Calculated properties

We ran transition-state theory on r²SCAN+rVV10 on the reaction As-Se + HF → As-F + H-Se of one molecule with one As-Se bond in amorphous As2Se3 (at one 2.4 Å bond picked as typical, with the attacked As bonded to 3 Se, and the leaving Se to 2 As at an angle of 106° to the bond) (remark: not checked against measurements; a learned potential made the glass; may be several orders of magnitude too high; the highest of 2 saddles; a higher saddle may lie on the way; no tunnelling or back reaction) and found that its log10(k/s⁻¹) at 25 °C, with the molecule already next to the bond is -8.1 and its log10 of the rate in s⁻¹, normalized per bond, at the equilibrium gas loading for 1 bar and 25 °C is -9.4. When hydrogen in-diffusion at the Mo/Si-terminated tetragonal MoSi2(110) surface (H areal density 1.9 nm⁻², initial state: most stable subsurface site ≤ 2.15 Å deep, final state: most stable site 2.15–4.3 Å deep, no tunneling) is calculated with rev-vdW-DF2 + harmonic transition-state theory (remark: not checked against measurements), the base-10 logarithm of the rate constant in s⁻¹ at 200 °C is 6.7, the base-10 logarithm of the rate constant in s⁻¹ at 300 °C is 7.8 and the base-10 logarithm of the rate constant in s⁻¹ at 400 °C is 8.6. We ran r²SCAN+rVV10 + harmonic transition-state theory on rescaled rev-vdW-DF2 geometries and vibrations on inward F diffusion at Mo(100) (10.1 at./nm² of adsorbed F (8 per simulation cell), surface-to-subsurface migration of the weakest-bound atom between its most stable sites, final depth up to 2.15 Å, others as surface spectators) (remark: not checked against measurements; a lower route may have been missed; the saddle leads to a state with another adatom moved) and found that its base-10 logarithm of the rate constant in s⁻¹ at 200 °C is -34.6, its base-10 logarithm of the rate constant in s⁻¹ at 300 °C is -26.4 and its base-10 logarithm of the rate constant in s⁻¹ at 400 °C is -20.6. We ran transition-state theory on r²SCAN+rVV10 on the reaction Si-O + NH3 → Si-NH2 + H-O of one molecule with one Si-O bond in a-HfSiO4 (for one representative 1.62 Å Si–O bond, attacked Si coordinated by 4 O, leaving O by 2 Si, Si–O–Si angle 133°) (remark: not checked against measurements; a learned potential made the glass; other bonds change too; the search is unsure in glasses with a metal; includes the molecule's move from another atom, where it may react more easily; a higher saddle may lie on the way; the search may have missed a lower form; no tunnelling or back reaction) and found that its log10(k/s⁻¹) at 400 °C, with the molecule already next to the bond is 1.9 and its log10(k/s⁻¹) at 900 °C, with the molecule already next to the bond is 6.5. When inward B diffusion at Rh(100) (starting at the energetically preferred surface site and ending at the preferred site in the first 2.15 Å below the surface, 1.7 B atoms/nm²) is calculated with BEEF-vdW + harmonic transition-state theory on rescaled rev-vdW-DF2 geometries and vibrations (remark: not checked against measurements), the base-10 logarithm of the rate constant in s⁻¹ at 200 °C is 0.9, the base-10 logarithm of the rate constant in s⁻¹ at 300 °C is 3.1 and the base-10 logarithm of the rate constant in s⁻¹ at 400 °C is 4.6. When inward diffusion of F at the Al-terminated RuAl(100) surface (the most weakly bound atom of an adsorbed layer of 9.8 F atoms/nm² (7 per cell), with the others left on the surface, from its most stable site on the surface to that up to 2.15 Å deep) is calculated with BEEF-vdW + harmonic transition-state theory on rescaled rev-vdW-DF2 geometries and vibrations (remark: not checked against measurements; rough, as the saddle is mainly a motion of other atoms; the saddle leads to a state with another adatom moved), the base-10 logarithm of the rate constant in s⁻¹ at 200 °C is -14.0, the base-10 logarithm of the rate constant in s⁻¹ at 300 °C is -9.4 and the base-10 logarithm of the rate constant in s⁻¹ at 400 °C is -6.1. We ran r²SCAN+rVV10 + harmonic transition-state theory on rescaled rev-vdW-DF2 geometries and vibrations on inward H diffusion at Pt(111) (most weakly bound H of a 10.6 atoms/nm² adlayer (5 per cell), others left on the surface, from its most stable surface site to the most stable site up to 2.15 Å deep, no tunneling) (remark: not checked against measurements) and found that its base-10 logarithm of the rate constant in s⁻¹ at 200 °C is 3.6, its base-10 logarithm of the rate constant in s⁻¹ at 300 °C is 5.2 and its base-10 logarithm of the rate constant in s⁻¹ at 400 °C is 6.4. We ran r²SCAN+rVV10 + harmonic transition-state theory on rescaled rev-vdW-DF2 geometries and vibrations on outward migration of hydrogen at Ru(10-11) (weakest-bound H, 10.6/nm² coverage (7 per cell), rest still adsorbed on the surface, transfer from the most stable site 0–2.15 Å deep up to the most stable surface site, no tunneling correction) (remark: not checked against measurements; the saddle leads to a state with another adatom moved) and found that its base-10 logarithm of the rate constant in s⁻¹ at 200 °C is 9.9, its base-10 logarithm of the rate constant in s⁻¹ at 300 °C is 10.5 and its base-10 logarithm of the rate constant in s⁻¹ at 400 °C is 10.9.